Computed values

crystal; system; functional; remark; result
otherwise H-covered Ge(001)-2×1, with its top layer of Si; reaction Cl* + H* → HCl(g) (recombinative desorption) with one atom from each of two neighbouring top atoms that aren't dimerised (SiH-Cl and SiH-H), 2.56 nm² cell; r2SCAN+rVV10; not checked against measurements; "reaction energy to the separated products 1.03 eV; E_rxn, adsorbed final state, no desorption 0.89 eV; E_des of the gaseous product 0.14 eV"
otherwise H-passivated Si(110) surface; reaction Ge2H6(g) → GeH3* + GeH3* (dissociative adsorption) at two bonded surface atoms (bare Si and bare Si), 1.25 nm² cell; transition-state theory on HSE06-D3(BJ)//r2SCAN+rVV10 with a CCSD(T) cluster correction; r2SCAN+rVV10 missed its lab check on barriers; "decadic logarithm of the rate per available site in 1/s, from the gas phase over the barrier, at 1 Torr and 400 °C 0.7; decadic logarithm of the rate per available site in 1/s, from the gas phase over the barrier, at 1 Torr and 600 °C 1.0; decadic logarithm of the rate per available site in 1/s, from the gas phase over the barrier, at 1 Torr and 800 °C 1.2; decadic logarithm of the rate per available site in 1/s, from the gas phase over the barrier, at 1 Torr and 1000 °C 1.4; log10 k (s⁻¹) for barrier crossing from the adsorbed state, 400 °C 8.5; log10 k (s⁻¹) for barrier crossing from the adsorbed state, 600 °C 9.5"